formula, space group, case, theory, remark, ω_max(Γ) [cm⁻¹], experiment
FeCo2Al4, I4/mmm, -, PBEsol, without LO-TO splitting, 422, -
rhombohedral Bi, R-3m, +1.5% uniaxial strain along [1-100], r2SCAN, without LO-TO splitting, 112, "unstrained Bi (rhombohedral, R-3m): highest zone-centre phonon 90 cm⁻¹ (single crystal, 300 K, Raman scattering)"
alpha-CF4, C2/c, at 1 GPa, PET-OMAD-S+D3(BJ) (machine-learned potential), without LO-TO splitting, 1257, -
orthorhombic CdHg₃Rh₂, #65, -3% [010] uniaxial strain, PBEsol, without LO-TO splitting, 169, -
tetragonal GaInS₂, #140, -, r2SCAN, without LO-TO splitting, 383, -
antiperovskite Ca₃OSn, -, -3% [111] uniaxial strain, rev-vdW-DF2, without LO-TO splitting, 344, -
rhombohedral Ga₂In₃P₂Sb₃, #160, -, PBEsol, without LO-TO splitting, 310, -
tetragonal Al₃Os₄Si, #123, -, r2SCAN, without LO-TO splitting, 385, -
hexagonal HfN₂Nb, #194, -, PBEsol, without LO-TO splitting, 579, -
ScCu4Al, F-43m, -, r2SCAN, without LO-TO splitting, 340, -
tetragonal AsGa₂N, #115, shear strain of +1.5% between the [110] and [001] directions, PET-OMat-S (machine-learned potential), without LO-TO splitting, 483, -
TiRu2RhAl2, Cmmm, -, PET-OMat-S (machine-learned potential), without LO-TO splitting, 335, -